Crystal; Case; Theory; Remark; Result
clean Cu2O(111) surface; ordered monolayer of the phosphonic acid C6H6F9O3P (R-PO(OH)2 → RPO3H* + H*, R = 1H,1H,2H,2H-perfluorohexyl, H* on a surface anion), coverage 2.15 molecules nm⁻², 2 per surface cell; BEEF-vdW on rev-vdW-DF2 geometries; "this kind of calculation missed its lab check; such changes were mostly too negative; a non-stoichiometric surface may be more stable; a proton has passed between the heads, so the equation gives their average form; includes a rearrangement of the surface"; Φ_coated − Φ_uncoated (step in E_vac at zero band bending) 0.01 eV
clean W(110); ordered monolayer of the phosphonic acid C6H6F9O3P (R-PO(OH)2 → RPO3H* + ½ H2, R = 1H,1H,2H,2H-perfluorohexyl), coverage 2.36 molecules nm⁻², 1 per surface cell; rev-vdW-DF2; "this kind of calculation missed its lab check; such changes were mostly too negative"; work function change upon coating -1.69 eV
clean Cu(111); ordered monolayer of the phosphonic acid C10H6F17O3P (R-PO(OH)2 → RPO3* + H2, R = 1H,1H,2H,2H-perfluorodecyl), coverage 3.04 molecules nm⁻², 1 per surface cell; optB88-vdW on rev-vdW-DF2 geometries; "this kind of calculation missed its lab check; such changes were mostly too negative; noisy by about 0.05 eV"; work function change upon coating 1.29 eV
(001) face of bare monoclinic WO3; ordered monolayer of the phosphonic acid C10H6F17O3P (R-PO(OH)2 → RPO3H* + H*, R = 1H,1H,2H,2H-perfluorodecyl, H* on a surface anion), coverage 3.69 molecules nm⁻², 2 per surface cell; r²SCAN+rVV10 on rev-vdW-DF2 geometries; "this kind of calculation missed its lab check; such changes were mostly too negative; protons moved, so the layer isn't quite the equation's product"; Φ_coated − Φ_uncoated (step in E_vac at zero band bending) -0.15 eV